| crystal | space group | system | theory | remark | surface formation energy [J/m²] |
|---|---|---|---|---|---|
| (110)-oriented In5AgMg4 surface | P4/mmm, No. 123 | film 9.1 angstroms in thickness | HSE03 | doubtful: it includes the strain energy of another functional's geometry | 0.62 |